Compound	Symmetry	Case	Method	Lowest optical phonon at the zone centre (negative if imaginary) [cm⁻¹]
Mg2Al2S3Te2	P-3m1	-2.4% biaxial strain in the (0001) plane, other dimensions held	HSE06+D3	31.07
Mg₂PtPd	P4/mmm	-	PET-OMat-S (machine-learned potential)	89.70
CsCo₂P₂	I4/mmm	+1.6% uniaxial strain along [001], other dimensions held	GGA-PBEsol	70.99
MnIrCoGe	F4̄3m	at 12 GPa	HISS	200.9